Within RPBE ΔSCF on r2SCAN+rVV10 geometries, a surface Ni atom (bonded to 4 Si, and to 2 C of the adsorbate; 0.2 Å above the adsorbate-free surface's top heavy atom) beside intact adsorbed pyridine on bare NiSi(010), in the setting Pnma, whose b is the shortest axis (coverage 0.89 per nm²) (remark: its lab check passed, but had no case like this; the thin slab distorts; the surface is metastable, as it has a lower form) is found to have a Ni 2p3/2 core-level shift with respect to the substrate line of -0.50 eV.